RPBE predicts that ordered O-for-Ge substitution (1 per 16 Ge sites) in Ge [Fd-3m, No. 227] (neutral Imm2 Ge<sub>15</sub>O cell, (111)[11-2] shear, other stress components relaxed) (remark: not checked against measurements; the cell distorts with no load, and only one orientation of that was followed; earlier instabilities weren't tested) has an ideal shear strength (first maximum of the true stress) of 3.55 GPa, an engineering shear strain at peak shear stress of 24.5 % and an ideal shear strength change (τ<sub>alloy</sub> − τ<sub>host</sub>)/τ<sub>host</sub> of -28.1 %.

GGA-PBEsol gives GaSb [F-43m] (in shear on (111) along [-1-12], other stresses relaxed) (remark: the same calculation in r2SCAN missed its lab check) an ideal shear strength (first maximum of the true stress) of 5.59 GPa.

HSE06 on r2SCAN geometries predicts that hexagonal SiC [P6<sub>3</sub>mc, No. 186] (wurtzite, (0001)[2-1-10] shear, all other stress components relaxed) (remark: the same calculation in r2SCAN missed its lab check) has a τ<sub>ideal</sub> (est. at r2SCAN γ<sub>peak</sub>) of 35.1 GPa.

r²SCAN gives W5Si3 [I4/mcm] (W5Si3-type structure, in shear on (010) along [001], other stresses relaxed) (remark: this method missed its lab check) an ideal shear strength (first maximum of the true stress) of 18.2 GPa and an ideal-strength-to-shear-modulus ratio of 0.158.